First-principles data

When the reaction MoO2Cl2 → MoO2Cl* + Cl* at a full inhibitor layer of butylamine (bound by BuNH2 → C4H10N* + ½ H2; 5.9 per nm²), less one molecule per cell, on Mo (110), bare (1.54 nm² cell, gas at 10 Pa) is calculated with transition-state theory on r2SCAN+rVV10 (remark: not checked against measurements; from a constrained structure, not a true saddle; the adsorbed precursor is ionized, so this holds only at about one per cell; the inhibitors move aside, over an unknown barrier; the rate leaves out the wait in a deeper state, so may be far too fast; the top may be a constrained point on the way into the layer; with estimated vibrations), the log10 of the frequency factor for reaction of the adsorbed molecule in s⁻¹ at 400 °C is 12.2 and the log10 k$_{fwd}$ (k$_{fwd}$ in s⁻¹, adsorbed reactant) at 400 °C is 3.4.